Within r2SCAN ΔSCF on HSE06 geometries, a Zr atom (bonded to 7 O at 1.99 to 2.60 Å; 2.4 Å from the defect's centre; 3.9 Å into the orthorhombic Hf0.5Zr0.5O2 from the interface) at an O vacancy (charge +2; 1.8 Å into the orthorhombic Hf0.5Zr0.5O2 from the interface) in a stack of orthorhombic Hf₀.₅Zr₀.₅O₂(100) film on an amorphous SiO₂ substrate (remark: atoms' shifts narrowly missed their lab check; one small model of the interface; the alloy is an ordered stand-in) is found to have a ΔEB(Zr 3d) relative to the same atom in the defect-free system of 0.24 eV. A Zr atom (bonded to 6 O at 1.97 to 2.25 Å; 6.0 Å into the amorphous ZrO2 from the interface) in a stack of all-amorphous ZrO₂-on-Al₂O₃ stack was studied in r2SCAN ΔSCF on HSE06 geometries (remark: atoms' shifts narrowly missed their lab check; one small model of the interface), where its Zr 3d binding energy shift relative to the average inside the amorphous ZrO₂ equals -0.14 eV. Within r2SCAN ΔSCF, a lanthanum-on-hafnium substitution (LaHf) in ordered Hf₀.₅Zr₀.₅O₂ in Pc (polar orthorhombic phase, Hf and Zr in alternate (001) planes, charge -1, atom: Zr with 7 O at 2.02 to 2.35 Å, 3.7 Å from the defect) (remark: such values missed their lab check, which had only other elements) is found to have a Zr 3d core-level shift relative to the perfect crystal of -0.32 eV, an initial-state component of the zirconium 3d XPS chemical shift, referenced to the defect-free host of -0.33 eV and a screening contribution to the Zr 3d binding-energy shift with respect to the pristine crystal of 0.01 eV. A lithium-on-zirconium substitution (LiZr) in m-zirconia (charge -3, atom: Zr with 7 O at 1.95 to 2.34 Å, 3.7 Å from the defect) was studied in r2SCAN ΔSCF (remark: such values missed their lab check, which had only other elements), where its Zr 3d core-level shift relative to the perfect crystal equals -0.74 eV, its initial-state component of the zirconium 3d XPS chemical shift, referenced to the defect-free host equals -0.76 eV and its screening contribution to the Zr 3d binding-energy shift with respect to the pristine crystal equals 0.02 eV.